DFT results

Calculations on an Os-on-Ti substitution in rutile titanium(IV) oxide (net spin 1 μB at charge -1 and 0 μB at charge -2) with HISS (remark: the spin is unsure; depends on the cell's size; this method missed its lab check) yield a trap level E_t − E_v (-1/-2) of 3.87 eV and a trap depth E_c − E_t (-1/-2) of 0.29 eV.